CuAu-type InMg, -2% (110) biaxial strain / AM05 / DOS within ~0.2 eV of EF 0.383 states/eV per atom / mean Fermi velocity ⟨vF⟩ 13.11 10⁵ m/s / average in-plane stress (tensile positive) -2.029 GPa
CuPt-type AsGa2Sb / PBEsol / cell volume per atom 25.8 Å³ per atom
α-quartz O2Si / LDA / density 2.699 g/cm^3 / mean NN distance 1.613 angstrom / lattice parameter a 4.878 angstrom / lattice constant c 5.381 angstrom / shortest Si nearest-neighbor distance 1.613 angstrom; vs experiment: density 2.65 g/cm³ (β-quartz (low-temperature form, trigonal), 293 K), a = 4.9, c = 5.4 Å (quartz, single crystal)
GePt2Si (No. 11) / PET-OMat-S (machine-learned potential) / VRH shear modulus G 50.18 GPa / isotropic Young's modulus in the Voigt–Reuss–Hill (VRH) scheme 135.8 GPa